Simulation summary

pristine Mo(110), surface Mo atom (bonded to 10 Mo, and to Cl of the adsorbate; 0.1 Å above the adsorbate-free surface's top heavy atom; one of 8 alike) beside the adsorbed product of the step TiCl2* → TiCl* + Cl* (earlier: TiCl4 dissociates at its bond to Cl, then the fragment gives Cl to the face), at a coverage of 0.89/nm² / r²SCAN+rVV10 (remark: the product may have lower forms) / shortest Mo–Mo bond length: 2.61 Å / maximum bond distance r_max(Mo–Mo): 3.18 Å / surface–adsorbate Mo–Cl bond length: 2.50 Å